Crystal & Symmetry & Case & Functional & Remark & Result \\
\hline
Cu3Au-type Cu$_{3}$Pt & - & +3% [110] uniaxial strain, lateral dimensions fixed & LDA (VWN) & doubtful & avg. Fermi velocity v$_{F}$ 5.239 10⁵ m/s \\
AuNiAg$_{2}$ & P4/mmm, No. 123 & 6 GPa & MVS & - & avg. Fermi velocity v$_{F}$ 5.196 10⁵ m/s \\
NbAu2 & P6/mmm & -3% biaxial strain in the (11-20) plane & DFT-PBEsol & doubtful & avg. Fermi velocity v$_{F}$ 5.834 10⁵ m/s \\
ZnBi2 & P-3m1 & - & DFT-HSE06 & - & avg. Fermi velocity v$_{F}$ 9.139 10⁵ m/s \\
CuAu$_{2}$As & P4/mmm, No. 123 & - & DFT-HSE06 & doubtful & avg. Fermi velocity v$_{F}$ 12.16 10⁵ m/s \\
NiCu & Pmma, No. 51 & - & DFT (LDA) & doubtful & avg. Fermi velocity v$_{F}$ 1.963 10⁵ m/s \\
CoSr$_{2}$Ge & R3m, No. 160 & [0001] axis strained uniaxially by +1% & DFT-r2SCAN & doubtful & avg. Fermi velocity v$_{F}$ 2.992 10⁵ m/s \\
In$_{2}$CuAg & P$\bar{6}$m2, No. 187 & - & HISS & doubtful & avg. Fermi velocity v$_{F}$ 12.12 10⁵ m/s \\
B11 AgTi & - & - & LAK & doubtful & avg. Fermi velocity v$_{F}$ 4.626 10⁵ m/s \\
HfWCSi & R3m & at 10 GPa & DFT (LDA) & - & avg. Fermi velocity v$_{F}$ 3.612 10⁵ m/s \\
In$_{2}$CaSb & P4/mmm, No. 123 & 4.5 GPa & r2SCAN+rVV10+SOC & doubtful & avg. Fermi velocity v$_{F}$ 8.313 10⁵ m/s \\
alpha-titanium & - & sheared by +2.25% between the [0001] and [11$\bar{2}$0] axes & DFT-PBEsol & - & avg. Fermi velocity v$_{F}$ 2.561 10⁵ m/s; elastic strain energy 1.152 meV atom⁻¹; shear component of the stress tensor 0.944 GPa \\
α-tantalum hemicarbide & - & biaxially strained by +3% in the (11$\bar{2}$0) plane, cell otherwise fixed & DFT-PBEsol & doubtful & avg. Fermi velocity v$_{F}$ 3.734 10⁵ m/s \\
GaMo$_{2}$C & P$\bar{6}$m2, No. 187 & sheared by +2.25% between the [1$\bar{1}$00] and [11$\bar{2}$0] axes & DFT-PBEsol & - & avg. Fermi velocity v$_{F}$ 3.702 10⁵ m/s; elastic strain energy 2.034 meV atom⁻¹; shear component of the stress tensor 2.020 GPa \\
CuAu$_{2}$Sb & P4/mmm, No. 123 & constrained to the Au$_{2}$CuBi lattice & AM05 & - & avg. Fermi velocity v$_{F}$ 8.181 10⁵ m/s \\
SnAuSb & F$\bar{4}$3m, No. 216 & - & DFT-HSE06 & - & avg. Fermi velocity v$_{F}$ 7.266 10⁵ m/s \\
NbPt3 & I4/mmm & -1.2% biaxial strain in the (001) plane & DFT-r2SCAN & - & avg. Fermi velocity v$_{F}$ 5.082 10⁵ m/s; elastic strain energy 4.969 meV atom⁻¹; mean in-plane stress σ$_{∥}$ (positive = tensile) -4.327 GPa \\
ZrPo & P6$_{3}$/mmc, No. 194 & [1$\bar{1}$00] axis strained uniaxially by +1.5% & PBEsol+SOC & doubtful & avg. Fermi velocity v$_{F}$ 3.395 10⁵ m/s \\
AlNi$_{2}$Ca & P4/mmm, No. 123 & - & r2SCAN+rVV10 & doubtful & avg. Fermi velocity v$_{F}$ 4.073 10⁵ m/s \\
Sc2OsNi & P4/mmm & - & OFR2 & - & avg. Fermi velocity v$_{F}$ 4.655 10⁵ m/s \\
BiIn$_{2}$Ca & P4/mmm, No. 123 & - & DFT-r2SCAN & doubtful & avg. Fermi velocity v$_{F}$ 7.973 10⁵ m/s \\
InHf$_{2}$N & R$\bar{3}$m, No. 166 & - & MS1 & doubtful & avg. Fermi velocity v$_{F}$ 4.728 10⁵ m/s \\
CuSc$_{2}$Hf & P4/mmm, No. 123 & - & MS-PBEl & doubtful & avg. Fermi velocity v$_{F}$ 2.585 10⁵ m/s \\
Ru$_{2}$MoTi & P4/mmm, No. 123 & - & AM05 & - & avg. Fermi velocity v$_{F}$ 4.212 10⁵ m/s \\